DFT results

CH3C(CH3)OH/Ni(111) was studied in rev-vdW-DF2, where its minimum adsorbate–surface C–Ni distance equals 1.98 angstrom, its minimum adsorbate–surface O–Ni distance equals 2.08 angstrom, its r(C–C) within the adsorbate equals 1.52 angstrom and its d_C–O of the adsorbed species equals 1.48 angstrom. CH3CH(O)CH2NC adsorbed on Ni-terminated δ-Ni2Si(100) (axes b < a < c) was studied in rev-vdW-DF2, where its minimum adsorbate–surface C–Ni distance equals 1.79 angstrom, its minimum adsorbate–surface N–Ni distance equals 1.97 angstrom, its minimum adsorbate–surface O–Si distance equals 1.72 angstrom, its maximum C–N bond distance in the adsorbate equals 1.46 angstrom, its length of the longest C-C bond within the adsorbed species equals 1.54 angstrom and its d_C–O of the adsorbed species equals 1.44 angstrom. cyclo[CCCHCHCH]* on Al/Ni-terminated NiAl(110) was studied in rev-vdW-DF2, where its minimum adsorbate–surface C–Ni distance equals 1.99 angstrom, its minimum adsorbate–surface C–Al distance equals 2.04 angstrom, its length of the longest C-C bond within the adsorbed species equals 1.53 angstrom and its d_C–H of the adsorbed species equals 1.09 angstrom.